DFT results

Calculations on the reaction IrF6* + B* → IrF5* + BF* on Ir(100) with harmonic transition-state theory on optB88-vdW//rev-vdW-DF2 (remark: the same calculation in rev-vdW-DF2 missed its lab check on barriers) yield a log10 of the forward rate constant in site⁻¹ s⁻¹ at 200 °C and unit coverages of 5.2, a log10 of the forward rate constant in site⁻¹ s⁻¹ at 300 °C and unit coverages of 6.4, a log10 of the forward rate constant in site⁻¹ s⁻¹ at 400 °C and unit coverages of 7.2 and a base-10 logarithm of the per-site reverse rate constant in s⁻¹ at 300 °C and unit coverages of -16.4.

With harmonic transition-state theory on RPBE//rev-vdW-DF2, we obtain for the reaction NH3* → NH2* + H* on Mo(321) precovered with 1.2 PhEt per nm² (1.67 nm² cell, PhEt: ethylbenzene) a log10 kf(200 °C) in s⁻¹ of 5.1, a log10 kf(300 °C) in s⁻¹ of 6.2, a log10 kf(400 °C) in s⁻¹ of 7.1 and a base-10 logarithm of the per-site reverse rate constant in s⁻¹ at 300 °C and unit coverages of -5.3.

With harmonic transition-state theory on rev-vdW-DF2, we obtain for decomposition of AlH3(N(CH3)3)* into AlH2(N(CH3)3)* and H* on Ru(0001) with a preadsorbed F layer of 11.8 nm⁻² (surface cell area 1.02 nm²) (remark: this method missed its lab check on clean surfaces' barriers; an adsorbed state may be short-lived; it may split as it lands; the saddle has no imaginary mode on a rigid slab; the saddle is mainly another motion than the bond's breaking; may be too fast, as any rise to the separated fragments isn't counted) a log10 kf(200 °C) in s⁻¹ of 12.2, a log10 kf(300 °C) in s⁻¹ of 12.2 and a log10 kf(400 °C) in s⁻¹ of 12.2.

Calculations on the reaction Rh(CH2CHCHCH2)(Cp)* → Rh(CH2CHCHCH2)* + (Cp)* on Rh(111) precovered with 7.6 CO per nm² (surface cell area 1.57 nm²) with harmonic transition-state theory on rev-vdW-DF2 (remark: this method missed its lab check on clean surfaces' barriers; an adsorbate's ring lies on the surface, and has nearly left its metal; may be too fast, as any rise to the separated fragments isn't counted) yield a log10 kf(200 °C) in s⁻¹ of 12.0, a log10 kf(300 °C) in s⁻¹ of 12.2 and a log10 kf(400 °C) in s⁻¹ of 12.3.